formula, space group, system, functional, max. displacement of host atoms [angstrom]
Nb3Ru5Co2Ag2, Pm, "neutral C interstitial, 24-atom cell", DFT (PBEsol), 0.235
Ag3NbSe2Te2, No. 35, "neutral niobium self-interstitial (Nb_i), periodic cell with 32 atoms", r2SCAN meta-GGA, 2.897
PdNb2S6, C2/m, "neutral Pd interstitial, 27-atom cell", r2SCAN+rVV10, 0.068
AgAuSn, No. 216, "neutral tin self-interstitial (Sn_i), periodic cell with 24 atoms", r2SCAN meta-GGA, 0.165
H2CuSeO5, No. 2, "neutral oxygen vacancy (V_O) (site 5 of 5), periodic cell with 36 atoms", DFT (PBEsol), 0.310
ZrRhAs, P31m, "neutral H interstitial, 27-atom cell", r2SCAN meta-GGA, 0.250
Fe3GaGe2, No. 191, "neutral boron interstitial defect (B_i), periodic cell with 36 atoms", r2SCAN meta-GGA, 0.369
ilmenite-type NaMnCl3, -, "neutral chlorine self-interstitial (Cl_i), periodic cell with 30 atoms", r2SCAN meta-GGA, 1.320